[r2SCAN meta-GGA] diamond (carbon), pair made of substitutional N and substitutional As (N_C–As_C), charge +1, Cs symmetry, atom: the defect's N, with 2 C and 1 As as neighbours: Einstein frequency along the stiffest axis (all other atoms fixed) = 1065 1/cm, ν̃_E (intermediate-stiffness axis, all other atoms fixed) = 954 1/cm, single-atom vibrational frequency in the softest direction with all other atoms frozen = 685 1/cm
[one-shot HSE06 on r2SCAN+rVV10 orbitals and geometries] free-standing wurtzite (P6_3mc) GaN(0001) slab with 6 cation layers, 2×2 supercell, 3 OH⁻ adsorbed on the positive surface and as many H⁺ on the negative surface per 35 Å² cell (remark: not checked against measurements; sensitive to the arrangement of H; the k-mesh can miss a band edge): ionization potential E_vac − E_VBM at the positively polarized surface = 5.69 eV, electron affinity of the positive polar surface = 2.59 eV
[binary-encounter-Bethe (BEB) theory on Hartree-Fock orbitals with an ωB97M-V threshold] gaseous SnCl(NH2)2, name: diamidochlorotin (remark: this method missed its lab check): maximum total electron-impact ionization cross section = 11.9 Å²
[r2SCAN+rVV10//rev-vdW-DF2] SiH₂I₂* → SiH₂I* + I* on Si-terminated IrSi(011) (b < a < c) with 5.1 F nm⁻² preadsorbed, slab area 1.57 × 10⁻¹⁴ cm² per cell (remark: the same calculation in rev-vdW-DF2 missed its lab check on clean surfaces' barriers; the clean surface's value is doubtful): coverage-induced shift of the transition-state energy from its clean-surface value, both relative to the gas phase = 0.14 eV
[r2SCAN+rVV10] one Se atom on free-standing monolayer h-BN with a vacancy cluster of one B and its three nearest neighbours (remark: not checked against measurements; roughly relaxed, and needn't be a minimum or a saddle): energy of the atom held in the neck of the largest channel, relative to the free atom = 1.76 eV
[r2SCAN meta-GGA] diamond cubic Si (Fd-3m), Pt on Si's site next to interstitial Li, in its lowest form at each charge (remark: the spin is unsure): (+/0) defect level above the top of the valence band = 0.34 eV, pressure coefficient of ε(+1/0) − EV = 2 meV/GPa, pressure coefficient of EC − ε(+1/0) = -20 meV/GPa
[r2SCAN+rVV10] α-cristobalite SiO2(101) with 4.9 single silanols per nm², O atom (in C2H7O3Si; bonded to 2 O) of the adsorbed product of the step O-SiHMe2* + O3 → O-SiMe2(OOOH)* (earlier: SiH2Me2 binds at O-H and loses H as H2), coverage 0.61 per nm² (remark: the product may have lower forms): lower end of the O–O bond-length range = 1.42 Å, upper end of the O–O bond-length range = 1.45 Å, z coordinate relative to the highest non-hydrogen atom of the slab without adsorbate = 2.4 Å
[DLPNO-CCSD(T)/CBS//B3LYP-D4 plus ωB97M-V/SMD solvation] solution-phase oxidation by HO₂⁻ of the Si–Si linkage in SiF₃–SiH₂SiH₃ (a cluster mimicking silicon, with water as solvent), 3 additional explicit water molecules, 1 M etchant, stepwise oxidation (remark: this method missed its lab check; no saddle was found, so a constrained structure stands in for it): free energy of TS1 (Si–O formation with H transfer) relative to the isolated reactants at 25 °C = 24.3 kJ mol⁻¹
[r2SCAN+rVV10] a-Zr₂Al₂O₇, reaction Al-O + H2 → Al-H + H-O of one molecule with one Al-O bond, one site chosen for a low-lying TS, bond length 1.86 Å, attacked Al neighbors: 5 O, leaving O neighbors: 2 Al + 2 Zr, angles to the bond: 90°, 132°, 140° (remark: this method missed its lab check on reaction energies; a learned potential made the glass; other bonds change too; the search is unsure in glasses with a metal): ΔG_rxn (25 °C, each gas at 1 bar) = 1.34 eV, ΔG_rxn (400 °C, each gas at 1 bar) = 1.87 eV, ΔG_rxn (900 °C, each gas at 1 bar) = 2.59 eV
[r2SCAN on r2SCAN+rVV10 geometries] bare m-HfO₂(1̄11) surface, surface Hf atom (bonded to 6 O, and to N of the adsorbate; 0.9 Å below the adsorbate-free surface's top heavy atom) beside the adsorbed product of the step SiH2(NEt2)2 → SiH2(NEt2)* + NEt2*, θ = 0.76 nm⁻² (remark: the product may have lower forms): Bader charge on Hf in the ground state = 2.64 e, final-state Bader charge of Hf, including the core-hole charge = 2.75 e
[HSE06 hybrid DFT] wurtzite aluminum nitride (P6₃mc), Se on the N site (Se_N), charge 0, spin 1/2, about Cs symmetry, nucleus: N with 4 Al at 1.86 to 1.90 Å, 1.88 Å from the atom with the most spin, mean of 2 alike: ¹⁴N Fermi contact hyperfine constant = 36.0 MHz, axial part b of the ¹⁴N hyperfine interaction (A∥ = a_iso + 2b) = 2.20 MHz, ¹⁴N quadrupole coupling constant e²qQ/h = -0.59 MHz, quadrupole asymmetry parameter = 0.06, N↑ − N↓ in the atom's Voronoi cell = 0.057 electrons, site-projected net spin of s character (PAW sphere) = 0.011 electrons
[rev-vdW-DF2 on r2SCAN+rVV10 geometries] H-containing amorphous SiBCN (8 at.% H, simulated as Si₂₈B₂₄N₅₄C₈H₁₀), reaction Si-N + CH3OH → Si-OCH3 + H-N of one molecule with one Si-N bond, attack on Si bonded to 4 N, cleaving one typical 1.75 Å bond to N that links 3 Si, at 99° and 125° to that bond (remark: barely checked against measurements; the glass is a bond-switching model; other bonds change too; this glass's gap and easiest reactions may be those of defects; probably about 0.2 eV too low, to judge by coupled cluster on molecules; the attacked bond doesn't fully break): ΔE‡ (relative to the separated gas molecule and glass) = 2.93 eV, Ea (from the molecule's lowest state next to the bond) = 3.87 eV
[r2SCAN meta-GGA] amorphous In-Ga oxide (In:Ga = 1:5), O atom (bonded to 1 In and 2 Ga at 1.83 to 2.12 Å) (the lower in coupling of 2 such), defect-free, quenched sample 7 (remark: such values missed their lab check; a learned potential made the glass): oxygen-17 quadrupolar coupling C_Q = 5.17 MHz, η (EFG) = 0.41
[r2SCAN meta-GGA] amorphous Ga-Zn oxide (Ga:Zn = 1:1), O atom (bonded to 1 Ga and 2 Zn at 1.82 to 2.04 Å), defect-free, quenched sample 7 (remark: such values missed their lab check; a learned potential made the glass): oxygen-17 quadrupolar coupling C_Q = 5.26 MHz, η (EFG) = 0.51
[transition-state theory on RPBE with r2SCAN+rVV10's prefactor] isolated Pb atom on pristine Pnma-NiSi(010) (b < a, c) (remark: the same calculation in r2SCAN+rVV10 missed its lab check on barriers; the thin slab distorts; the surface is metastable, as it has a lower form): per-path rate constant for hopping in the lowest-barrier direction at 25 °C = 48000 s⁻¹, per-path rate constant for hopping in the lowest-barrier direction at 100 °C = 1.5e+06 s⁻¹, per-path rate constant for hopping in the lowest-barrier direction at 250 °C = 8.1e+07 s⁻¹, per-path rate constant for hopping in the lowest-barrier direction at 400 °C = 7.2e+08 s⁻¹
[rev-vdW-DF2] the reaction NH2NH* → NH2* + NH* on Ir(100) (remark: not checked against measurements): surface reaction energy ΔE, each adsorbate in its own cell = -1.56 eV
[RPBE on r2SCAN geometries] NiSi₂ (nickel disilicide) (Fm3̄m), W on the Ni site (W_Ni) (remark: not checked against measurements): dissolution energy of W with elemental bulk W and Ni as reference states = 2.10 eV
[LDA on r2SCAN+rVV10 geometries] short-circuited IrAl(001)/Zn₀.₆₇Mg₀.₃₃O(0001)/IrAl(001) capacitor with a wurtzite film and Ir-terminated electrodes, IrAl of CsCl structure type constrained to the film's in-plane cell, ordered alloy 8 cationic layers thick with minority cations along zigzag chains, one domain, sharp interfaces (remark: not checked against measurements; the electrode is strained by up to 6.2%; a band edge is near the Fermi level in r2SCAN+rVV10, so carriers may spill into the film): out-of-plane E-field in the film (negative if depolarizing) = 4.0 MV/cm
[r2SCAN+rVV10] HfO₂ in the tetragonal P42/nmc phase with 3.12% anion-site N substitution and compensating vacancies on 1.56% of the O sites, pseudomorphic to the polar phase's (001) plane biaxially strained by -2%, adopting its own minimum-energy orientation, Hf₃₂O₆₁N₂ cell (remark: not checked against measurements; the tetragonal cell is distorted, and is tetragonal only on average): min(apc, bpc, cpc) = 4.919 Å, intermediate pseudocubic lattice parameter = 5.123 Å, long-axis lattice parameter of the pseudocubic cell = 5.187 Å
[HSE06 ΔSCF] a-Al₂O₃ on a-InGa₃Zn₂O₈, Al atom (bonded to 4 O at 1.74 to 1.81 Å; 2.2 Å from the defect's centre; 0.2 Å into the amorphous InGa3Zn2O8 from the interface) at an O vacancy (charge +2; 0.2 Å into the amorphous InGa3Zn2O8 from the interface) in a stack (remark: atoms' shifts narrowly missed their lab check; one small model of the interface; includes a wider rearrangement of the stack; the frozen core made Al's shifts 12% off in test molecules): EB(Al 2p, with defect) − EB(Al 2p, same atom without defect) = 0.30 eV
[rev-vdW-DF2] reaction Al(CH3CH(CH2)CH3)2(Cp)* → Al(CH3CH(CH2)CH3)(Cp)* + CH3CH(CH2)CH3* on Al/Cu-terminated θ-CuAl2(101) (remark: this method missed its lab check): activation barrier relative to the adsorbed reactant = 0.40 eV, energy of the activated complex relative to the reactant in the gas phase = -1.04 eV
[HSE06 hybrid DFT] near-interface V_O–H complex for SiO₂ on polar-face 4H-SiC, 5.0 Å into a-SiO₂ from interface 1 (a-SiO₂ on Si-face (0001) 4H-SiC) (remark: one site in one model; not checked against measurements): binding energy (positive if bound) relative to interstitial H 4.1 Å into the amorphous SiO2 (Fermi level at the VBM of 4H-SiC) = 0.82 eV, binding energy (positive if bound) relative to interstitial H 4.1 Å into the amorphous SiO2 (Fermi level at mid-gap of 4H-SiC) = 0.82 eV, binding energy (positive if bound) relative to interstitial H 4.1 Å into the amorphous SiO2 (Fermi level at the CBM of 4H-SiC) = 0.71 eV
[HSE06 on r2SCAN geometries] amorphous In-Ga-Zn-O (In:Ga:Zn = 1:2:1), Ga atom (bonded to 4 O at 1.80 to 1.92 Å), no defects, quench #7 (remark: such values missed their lab check; a learned potential made the glass; the sign means little, as η is near 1): quadrupole interaction constant C_Q of the ⁷¹Ga nucleus = -19.2 MHz
[RPBE] BeSe (F-43m), in shear on (111) along [-1-12], other stresses relaxed (remark: not checked against measurements): critical engineering shear strain at the stress peak = 28 %